Computed values

formula	symmetry	functional	remark	calculated bandgap [eV]
Pm3 Rb3 Se8 Th1	R-3m	HSE06	4f levels left out	2.75
Ag2InGaS4	I-4	HSE06	-	1.83